Simulation summary

Compound; Symmetry; Case; Functional; Remark; Result
As2CaCo2 (101); I4/mmm, #139; d_slab = 11.0 Å; vdW-DF-cx; doubtful: it includes the strain energy of another functional's geometry; γ_surf 1.34 J/m²
CaGePtSi2; I4mm, #107; -; r²SCAN; -; heat of formation -0.64 eV per atom
ZrTi2C3; I4/mmm; (110) surface, 4.4 Å film; PBEsol; -; γ_surf 1.85 J/m²
MgCdHg2Te4; P-42m; In substituting for Cd, 1 in 4; HSE06; doubtful: it includes the strain energy of another functional's geometry; energy of substitution 0.77 eV
Ge3SiSn2; I-4m2, #119; -; r2SCAN+D3(BJ); doubtful: the gap is so narrow that the bands may be crossed or inverted; theoretical E_g^dir 0.099 eV
IMgO6Tl; P312, #149; neutral helium at an interstitial site (He_i), 27-atom supercell, referenced to the pure elements; PBEsol+D3; doubtful: it includes the strain energy of another functional's geometry; formation energy E_f 0.77 eV
Mg6PtGa2; P-62m; -; r²SCAN; -; V/N 19.2 Å³/atom
AsGa5In2P6; P1, #1; neutral gallium-site vacancy (VGa) (site 1 of 5), calculated in a cell of 42 atoms; r2SCAN+rVV10; doubtful; "M_tot per cell 0.467 Bohr magnetons; largest local spin magnetic moment μ_spin 0.147 Bohr magnetons"